DFT results

N₂H₄* → NH₂NH* + H* on Mo(321) precovered with 2.7 CH₂CHCH₂/nm², 1.11 nm² cell | optB88-vdW//rev-vdW-DF2 (remark: the same calculation in rev-vdW-DF2 missed its lab check on clean surfaces' barriers) | reverse reaction barrier with respect to separately adsorbed products 1.34 eV | coverage-induced shift of the transition-state energy from its clean-surface value, both relative to the gas phase 0.29 eV
dissociation of adsorbed SiH₂I₂ into SiH₂I* and I* on Si-terminated MoSi₂(112) (tetragonal phase) bearing 1.8 C₆H₆ per nm², 1.65 nm² cell | r2SCAN+rVV10//rev-vdW-DF2 (remark: the same calculation in rev-vdW-DF2 missed its lab check on clean surfaces' barriers; an adsorbed state may be short-lived) | reverse reaction barrier with respect to separately adsorbed products 1.59 eV
dissociation of adsorbed SiH₃Cl into SiH₂Cl* and H* on Ni-terminated δ-Ni₂Si(100) (lattice parameters b < a < c) bearing 5.7 Cl atoms per nm², 1.05 nm² cell | RPBE//rev-vdW-DF2 (remark: the barrier may be too high, as the path starts above the reactants' lowest state) | reverse reaction barrier with respect to separately adsorbed products 0.59 eV | transition-state energy relative to the gas-phase reactant 0.06 eV | coverage-induced shift of the transition-state energy from its clean-surface value, both relative to the gas phase 1.07 eV
O₂(ads) → 2 O(ads) on Ru(0001) covered with 5.9 CH₃ nm⁻², 1.02 nm² cell | rev-vdW-DF2 (remark: this method missed its lab check on clean surfaces' barriers) | reverse reaction barrier with respect to separately adsorbed products 3.33 eV
O loss from adsorbed N₂O to give N₂* and O* on Ir(111) after preadsorption of 1.9 C5H5 per nm², 1.61 nm² cell | rev-vdW-DF2 (remark: this method missed its lab check on clean surfaces' barriers; the layer has a lower arrangement that the search missed; counts from the reactant's rearranged layer; the top may be too high, as its layer is in a higher form than the reactant's) | reverse reaction barrier with respect to separately adsorbed products 2.15 eV | transition-state energy relative to the gas-phase reactant -0.72 eV
reaction Ir(Me-amd)(CO)* → Ir(Me-amd)* + CO* on Si-terminated IrSi(011) (axes b < a < c) precovered with 15.3 Si per nm², 1.57 nm² cell, Me-amd: N,N'-dimethylacetamidinate | optB88-vdW//rev-vdW-DF2 (remark: the same calculation in rev-vdW-DF2 missed its lab check on clean surfaces' barriers; the surface itself rearranges; the layer rearranges into a higher form than its reference, and a lower one may exist; the layer is metastable) | reverse reaction barrier with respect to separately adsorbed products 0.84 eV
the reaction Si2H6* → SiH3SiH2* + H* on Si-terminated NbSi2(10-12) precovered with 6.5 Br per nm², 1.53 nm² cell | RPBE//rev-vdW-DF2 (remark: the surface itself rearranges; the layer rearranges into a higher form than its reference, and a lower one may exist; an adsorbed state may be short-lived; the saddle has no imaginary mode on a rigid slab; DFT didn't follow the whole path) | reverse reaction barrier with respect to separately adsorbed products 0.86 eV
dissociation of adsorbed H₂ into 2 adsorbed H on Si-terminated tetragonal WSi₂(112) precovered with Cl at 8.0 atoms/nm², 1.24 nm² cell | RPBE//rev-vdW-DF2 (remark: the surface itself rearranges; the layer rearranges into a lower form than its reference; the layer has a lower arrangement that the search missed; may include a further rebuilding of the surface; the products may have a lower form, or attract; the saddle is mainly another motion than the bond's breaking) | reverse reaction barrier with respect to separately adsorbed products 0.43 eV
cleavage of NH₃* into NH₂* and H* on CsCl-structured RuSi(110) with Ru/Si termination and 6.2 preadsorbed N per nm², 0.97 nm² cell | optB88-vdW//rev-vdW-DF2 (remark: the same calculation in rev-vdW-DF2 missed its lab check on clean surfaces' barriers; the surface itself rearranges; an adsorbed state may be short-lived) | reverse reaction barrier with respect to separately adsorbed products 0.78 eV
SiH₂I₂* → SiH₂I* + I* on a CoSi(100) slab (Co/Si-terminated) with a preadsorbed EtCp coverage of 1.9 nm⁻², 1.56 nm² cell | rev-vdW-DF2 (remark: this method missed its lab check on clean surfaces' barriers; the barrier may be too low, as DFT didn't follow the whole path) | reverse reaction barrier with respect to separately adsorbed products 1.53 eV | transition-state energy relative to the gas-phase reactant -1.62 eV
the reaction HI* → H* + I* on Ni/Si-terminated NiSi(111) precovered with 6.0 I per nm², 1.16 nm² cell | rev-vdW-DF2 (remark: this method missed its lab check on clean surfaces' barriers; the surface itself rearranges; the layer rearranges into a higher form than its reference, and a lower one may exist) | reverse reaction barrier with respect to separately adsorbed products 1.10 eV
SiHI₂* → SiI₂* + H* on F-precovered, Si-terminated Mo₃Si(110) (14.8 F/nm²), 1.35 nm² cell | RPBE//rev-vdW-DF2 (remark: the surface itself rearranges; the layer rearranges into a lower form than its reference; the layer has a lower arrangement that the search missed; the layer rearranges into a higher form than its reference, and a lower one may exist; may include a further rebuilding of the surface) | reverse reaction barrier with respect to separately adsorbed products 1.14 eV